Computed values

According to rev-vdW-DF2//r2SCAN+rVV10, the reaction Hf(acac)4* + 4 H* (on O) → Hf vacancy holding 4 H + Hf(acac)4(g) at a top Hf atom (originally bonded to 6 O) on unmodified (1̄11) face of monoclinic-phase HfO₂ (1.31 nm^2 surface supercell) (remark: not checked against measurements; a state may be metastable; crowded by its periodic images) has a desorption energy of the volatile etch product of 2.85 eV.
According to DFT (LDA), polar orthorhombic (Pca21) ZrO₂ with Ge on 3.12% of the cation sites (stress-free, one SQS (Zr₃₁GeO₆₄), homogeneous switching, polar layers become spacers and spacers become polar) (remark: not checked against measurements) has a barrier height for polarization switching of 26.1 meV per formula unit, a relative energy of the reversed state (initial state = 0, dopants not redistributed) of -0.1 meV per formula unit and a P_sp (half the switching charge along c) of 52.4 μC/cm².